First-principles data

Al₄AsSb₃ (P3m1, No. 156); r²SCAN+D3(BJ); formation energy from the elements: -0.29 eV atom⁻¹
Sb₂SnSe₅ (P1, No. 1); r²SCAN+D3(BJ); formation energy from the elements: -0.24 eV atom⁻¹
Pd₅SnSi (P4/mmm, No. 123); HSE06; formation energy from the elements: -0.80 eV atom⁻¹
Pb₂HgSTe₂ (Imm2, No. 44); LDA; formation energy from the elements: -0.28 eV atom⁻¹